First-principles data

compound  case  method  remark  initial-state Ga 1s binding-energy shift (relative to its element's mean in the defect-free film) [eV]  initial-state Ga 1s binding-energy shift (relative to the same atom without the defect) [eV]
non-crystalline InGaZnO4  Ga atom (bonded to 4 O; 3.88 Å from the defect) at an O vacancy holding one H (charge +1; as H on metal; the missing O was bonded to 2 Ga and 1 Zn; nearest metals Ga at 1.8 Å, Zn at 2.0 Å, Ga at 2.8 Å, Zn at 3.2 Å and In at 3.3 Å)  r2SCAN  not checked against measurements; a learned potential made the glass; without the cell's charged background, about 0.2 eV higher per unit of positive charge; with the core hole its sign may differ  0.46  0.08
non-crystalline Ga2O3  Ga atom (bonded to 5 O; 2.94 Å from the defect) at an O vacancy holding one H (charge -1; as H on metal; the missing O was bonded to 3 Ga; nearest metals Ga at 1.3 Å, Ga at 1.6 Å, Ga at 2.6 Å, Ga at 3.5 Å and Ga at 3.5 Å)  r2SCAN  not checked against measurements; a learned potential made the glass; metals trap two of the electrons, and in HSE06 such forms are almost never as stable as charge +1; without the cell's charged background, about 0.2 eV higher per unit of positive charge; with the core hole its sign may differ  -0.24  -0.07